First-principles data

Q: What does r²SCAN give for AgCuS (Cmcm)?
A: The mean electron effective mass is 0.60 electron masses.